DFT results

We ran PET-MAD-S 1.6 (machine-learned potential) on LiLaF$_4$ [P4/mmm, #123] and found that its wavenumber of the lowest-lying optical phonon at the Brillouin zone centre (negative if imaginary) is -180.6 cm-1. When Bi$_3$Ba$_4$LiO$_{12}$ [Im$\bar{3}$m, #229] is calculated with r²SCAN (remark: doubtful: two programs disagree under PBEsol), the computed energy band gap is 0.9 eV. We ran PBEsol on AlPt$_2$ [I4/mmm, #139] and found that its transverse elastic wave velocity in the polycrystal is 2.105 km s⁻¹ and its Debye temperature (elastic) is 290.0 K. When ordered MgZnZr$_{0.5}$Ti$_{0.5}$Ir [P$\bar{4}$m2, #115] is calculated with r²SCAN, the mass per unit volume is 9.139 g cm⁻³, the mean nearest-neighbor separation is 2.712 Å, the unit-cell parameter a is 4.470 Å, the unit-cell parameter c is 6.391 Å and the avg. NN distance at the Zr site (8 neighbors) is 2.812 Å. We ran MS2 on InScYN$_3$ [Imm2, #44] (+1.5% [001] uniaxial strain, lateral dimensions fixed) (remark: doubtful) and found that its hole effective mass (harmonic mean over directions) is 0.623 m_e. When C$_{20}$H$_{16}$Br$_2$ [P$\bar{1}$, #2] (at p = 3 GPa) is calculated with vdW-DF2 (remark: doubtful), the hole effective mass (harmonic mean over directions) is 2.650 m_e. When Ni$_2$Se$_3$ [P2$_1$/m, #11] is calculated with r²SCAN, the mean atomic volume is 18 A^3/atom. We ran AK13 on Ga$_3$MnSr [Pm$\bar{3}$m, #221] and found that its computed energy band gap is 0.0 eV. We ran optB88-vdW on cadmium chloride [R$\bar{3}$m, #166] and found that its incompressibility is 24 GPa. When Zn$_2$PtPd$_2$O$_8$ [C2/m, #12] is calculated with HSE06, the computed energy band gap is 2.5 eV. We ran HSE06 on RbLiCuAs [P21/m] (+2% biaxial strain in the (001) plane) and found that its unit-cell parameter a is 6.458 Å, its b-axis length is 5.077 Å, its unit-cell parameter c is 6.503 Å, its mass per unit volume is 3.608 g cm⁻³, its mean nearest-neighbor separation is 2.673 Å and its minimum distance from Rb to its nearest neighbors is 3.367 Å. We ran r²SCAN on Ni$_3$IrTi$_4$ [R$\bar{3}$m, #166] ((0001) in-plane biaxial strain of -1.6%) and found that its computed energy band gap is 0.0 eV.